Crystal  Case  Theory  Remark  Surface energy per unit area (mean of both faces) [J/m²]  Energy with respect to the bulk monoclinic (P21/c) phase [meV per cation]  E − E_min (E_min: lowest energy found for this film) [meV per cation]  Magnitude of the vacuum-level offset between the two faces [eV]
free-standing (001) slab of antipolar orthorhombic (Pbca) Hf0.5Zr0.5O2 with 6 cation layers  indexed with a = 10.0 Å, b = 5.2 Å, c = 5.1 Å, alternating Hf/Zr layers, no adsorbates  r2SCAN+rVV10  not checked against measurements; it may have no barrier to the lower form; only metastable  2.1  604.0  57  0.00